Formula & Symmetry & System & Functional & Remark & Result \\
\hline
AsBaSe$_3$ & No. 14 & N-on-Se substitution, site 4e at 0.13 0.19 0.95, in the growth that favours it most & r2SCAN+rVV10 with HSE06 band edges & - & formation energy with Fermi level at valence band top (charge +1) 2.98 eV; formation energy with Fermi level at valence band top (charge 0) 3.74 eV; formation energy with Fermi level at valence band top (charge -1) 4.61 eV \\
Bi3In4S10 & P-1 & As on S's site, site 2i at 0.37 0.52 0.9, in the growth that favours it most & r2SCAN with HSE06 band edges & - & formation energy with Fermi level in mid gap 0.38 eV \\
O$_4$SiTi & No. 216 & Al-on-Ti substitution & r2SCAN with HSE06 band edges & further charges may be stable & emission width at 300 K (electron capture at charge 0) 0.81 eV \\
Ti3O3N2 & Cmcm & interstitial H & hybrid DFT (HSE06) & - & transition level above valence band (+1/0) 2.72 eV; transition level below conduction band (+1/0) 0.01 eV \\
monoclinic perovskite BiMnO$_3$ & No. 15 & neutral missing O atom, site 8f at 0.1 0.17 0.08, O-rich & r2SCAN+U & - & formation energy 2.60 eV \\
4H-CSi & - & F interstitial neighboring a vanadium-on-Si substitution & hybrid DFT (HSE06) & - & transition level above valence band (+2/+1) 0.69 eV; transition level below conduction band (+2/+1) 2.45 eV; transition level above valence band (+1/0) 1.07 eV; transition level below conduction band (+1/0) 2.07 eV; transition level above valence band (0/-1) 1.37 eV; transition level below conduction band (0/-1) 1.77 eV \\
Mo$_4$O$_{15}$Y$_2$ & No. 14 & Co-on-Mo substitution, site 4e at 0.12 0.1 0.16 & r2SCAN with HSE06 band edges & - & emission width at 300 K (electron capture at charge 0) 0.68 eV \\
diamond cubic Si & - & Cl interstitial & r2SCAN with HSE06 band edges & - & transition level above valence band (+1/0) 1.12 eV; transition level below conduction band (+1/0) 0.03 eV \\
As$_3$EuNi$_5$ (0 1 0) & No. 63 & outermost layer 2 Ni, subsurface Eu & DFT (r2SCAN) & - & tensile surface stress averaged over directions 0.9 N/m \\
KNb$_3$O$_8$ & No. 63 & Ba-on-K substitution, in the growth that favours it most & r2SCAN with HSE06 band edges & further charges may be stable & formation energy with Fermi level in mid gap -1.56 eV \\
Mo$_2$Ni$_3$O$_{11}$Se (0 1 0) & No. 2 & outermost layer a half-occupied layer of O, subsurface Se, from the bulk band edges & hybrid DFT (HSE06) & - & electron affinity 4.66 eV \\
BaBi$_4$Mg$_5$ & No. 164 & Al-on-Mg substitution, site 2d at 1/3 2/3 0.2 & r2SCAN+rVV10 with HSE06 band edges & - & transition level above valence band (+1/0) 0.58 eV; transition level below conduction band (+1/0) 0.01 eV \\